Computed values

compound; case; functional; remark; E_b(H) referenced to H interstitial 5.6 Å inside a-HfO2, bound > 0, E_F = midgap of a-InGaZnO4 [eV]
near-interfacial V_O defect with one H atom added, a-HfO2 on a-InGaZnO4; d_int = 1.1 Å (in a-HfO2, from interface #1); r²SCAN; "one site in one model; a nearby site is lower; a lower state of another sort isn't counted; a lower structure may be missing; the passivant doesn't stay bonded at the defect; binding against interstitial H probably comes from the glass's unlike sites, not an attraction; includes a wider rearrangement of the stack; not checked against measurements"; 2.04